First-principles data

compound	system	functional	remark	result
reaction Ta(N(CH3)2)4(NH2)* → Ta(N(CH3)2)4(NH)* + H* on N-terminated ε-TaN(10-11)	-	rev-vdW-DF2	this method puts whole depositions too far uphill	reaction energy with each species adsorbed separately -1.49 eV
the reaction MoO(CH3)Cl3* + H* → MoOCl3* + CH4* on Mo(321)	-	optB88-vdW//rev-vdW-DF2	this method puts whole depositions too far uphill	reaction energy with each species adsorbed separately -0.17 eV
reaction AlH(Me-amd)* → Al(Me-amd)* + H* on Al/Co-terminated CoAl(110)	Me-amd: N,N'-dimethylacetamidinate	r2SCAN+rVV10//rev-vdW-DF2	this method puts whole depositions too far uphill; the slab's lower magnetic state isn't used	reaction energy with each species adsorbed separately -0.04 eV
amorphous SiO2 surface with an OH density of 4.1 nm⁻²	reaction O-[C4H12NSi]* + AlMe3 → O-AlMe2* + [C4H12NSi]Me (AlMe3 = trimethylaluminium) at a full inhibitor layer of bis(dimethylamino)dimethylsilane (bound by SiMe2(NMe2)2 + H* → SiC4H12N* + C2H7N; 2.1 per nm²), 1.45 nm² cell	HSE06-D3(BJ)//r2SCAN+rVV10	not checked against measurements; one patch of a glass that a learned potential made; other bonds change too; the slab has a lower form	ΔE_rxn (separated reactants → separated products) -0.94 eV
SiBrN(CH3)2(ads) → SiN(CH3)2(ads) + Br(ads) on Si-terminated tetragonal MoSi2(112)	-	RPBE//rev-vdW-DF2	not checked against measurements	reaction energy with each species adsorbed separately -0.21 eV
dissociation of cyclo[CH2CH2CH2CHCHCH]* into chd* and H* on the Ir(211) surface	chd: 1,3-cyclohexadiene	r2SCAN+rVV10//rev-vdW-DF2	not checked against measurements	reaction energy with each species adsorbed separately -0.71 eV
F-terminated Si(100)-(2×1), one F per dimer atom	etch step (*Ge)(*Si)SiF2 + F(g) → (*Si)SiF3 + *Ge• (F• breaking the Si-Ge back bond, from the Si side; once the site has reacted with 1 F2; Ge in place of one of the site's Si neighbours), 1.18 nm² cell	HSE06-D3(BJ)//r2SCAN+rVV10 with a CCSD(T) cluster correction	not checked against measurements; the path was followed in a higher electronic state	reaction energy relative to the separated reactants -4.10 eV
the reaction SiCl2CH3* → SiClCH3* + Cl* on Si-terminated NiSi2(111)	-	optB88-vdW//rev-vdW-DF2	not checked against measurements	reaction energy with each species adsorbed separately 0.19 eV
the reaction NH3* → NH2* + H* on Ru(0001) precovered with 11.8 O per nm²	1.02 nm² cell	rev-vdW-DF2	not checked against measurements	reaction energy with each species adsorbed separately 1.33 eV
the reaction BBr* → B* + Br* on W(110)	-	rev-vdW-DF2	not checked against measurements	reaction energy with each species adsorbed separately -0.76 eV
decomposition IrF* ⟶ Ir* + F* over Al/Ir-terminated IrAl(110)	-	rev-vdW-DF2	this method puts whole depositions too far uphill	reaction energy with each species adsorbed separately 0.19 eV
amorphous HfO2 with 6.7 OH per nm²	reaction O-[C3H7Cl2Si]* + Hf(NMe2)4 → O-Hf(NMe2)3* + [C3H7Cl2Si]NMe2* (Hf(NMe2)4 = tetrakis(dimethylamido)hafnium) at a full inhibitor layer of trichloro(propyl)silane (bound by Si(nPr)Cl3 + H* → SiC3H7Cl2* + HCl; 2.5 per nm²), 1.19 nm² cell	r2SCAN+rVV10	not checked against measurements; one patch of a glass that a learned potential made; other bonds change too	reaction energy to the adsorbed products, relative to the separated reactants -0.18 eV
the reaction H2O* + O* → 2 OH* on Al-terminated RuAl(100) precovered with 20.5 O per nm²	1.07 nm² cell	r2SCAN+rVV10//rev-vdW-DF2	not checked against measurements; the surface itself rearranges; an adsorbed state may be short-lived; the layer rearranges into a higher form than its reference, and a lower one may exist; the layer has a lower arrangement that the search missed; may include a further rebuilding of the surface	reaction energy with each species adsorbed separately -2.98 eV
H-covered Si(110)	reaction H* + H* → H2(g) (recombinative desorption) at two bonded surface atoms (Si-H and Ge-H), 1.25 nm² cell	HSE06-D3(BJ)//r2SCAN+rVV10 with a ωB97M-V cluster correction	not checked against measurements; other bonds change too; the surface rearranged as it relaxed	energy change of reaction, final state = separated products 1.93 eV; energy of reaction to the adsorbed products (desorption not included) 1.84 eV; ΔE_des of the gaseous product 0.08 eV
AlN(0001) with every outermost Al atom capped, 75% by NH2 and 25% by NH3	reaction N-H* + Ru(EtCp)(NC4H4) → N-Ru(NC4H4)* + EtCpH (Ru(EtCp)(NC4H4) = (ethylcyclopentadienyl)(pyrrolyl)ruthenium), 1.00 nm² cell	rev-vdW-DF2//r2SCAN+rVV10	not checked against measurements; a structure isn't fully relaxed; the polar slab has an unscreened field	ΔE_rxn (separated reactants → separated products) 2.48 eV; gaseous product desorption energy 2.54 eV
decomposition of surface-bound CH3N(C)CH2C to surface-bound CH3N(C)CHC and hydrogen adatom on Ni(111)	-	rev-vdW-DF2	not checked against measurements	reaction energy with each species adsorbed separately -0.02 eV
Al(CH3)3* → Al(CH3)2* + CH3* reaction on aluminum-terminated γ-TiAl(110)	-	r2SCAN+rVV10//rev-vdW-DF2	this method puts whole depositions too far uphill; the slab's lower magnetic state isn't used	reaction energy with each species adsorbed separately 0.27 eV
Mo(NH2)I* → MoI* + NH2* on the Mo/N-terminated β-Mo2N(001) surface	-	RPBE//rev-vdW-DF2	this method puts whole depositions too far uphill; the program warned about an electronic state	reaction energy with each species adsorbed separately 0.91 eV
the reaction Al(CH3CH(CH2)CH3)Br* → AlBr* + CH3CH(CH2)CH3* on Al/Sc-terminated Al3Sc(111)	-	r2SCAN+rVV10//rev-vdW-DF2	this method puts whole depositions too far uphill	reaction energy with each species adsorbed separately 0.33 eV
IrSi(011) surface step from H2O* + I* to HI* + OH* (terminating layer Si, crystal axes b < a < c)	-	RPBE//rev-vdW-DF2	not checked against measurements	reaction energy with each species adsorbed separately 0.58 eV
dissociation of adsorbed CH3N(CH3)CH2CNCH3 into adsorbed CH3NCCH2 and N(CH3)2 on the Si-terminated CoSi2(111) surface	-	r2SCAN+rVV10//rev-vdW-DF2	not checked against measurements	reaction energy with each species adsorbed separately -0.61 eV
the reaction CH2CC* → CH2* + C2* on Cu(111)	-	r2SCAN+rVV10//rev-vdW-DF2	not checked against measurements	reaction energy with each species adsorbed separately 1.23 eV
Si3H8* dissociation to SiH3SiHSiH3* + H* over Si-terminated TiSi(210) (lattice constants b < c < a)	-	RPBE//rev-vdW-DF2	not checked against measurements; an adsorbate has partly split	reaction energy with each species adsorbed separately -0.06 eV
cyclo[CH(SiI)CHCHCHCH]* → Cp* + SiI* on Ni-terminated δ-Ni2Si(100) (* = adsorbed, axes b < a < c)	-	optB88-vdW//rev-vdW-DF2	not checked against measurements; a bond is so stretched that an adsorbate may be little more than its pieces	reaction energy with each species adsorbed separately -0.05 eV
surface reaction CHCHC_ads → CHC_ads + CH_ads on Rh(111) with an I precoverage of 4.0 × 10¹⁴ atoms/cm²	1.01 nm² cell	optB88-vdW//rev-vdW-DF2	not checked against measurements	reaction energy with each species adsorbed separately 0.34 eV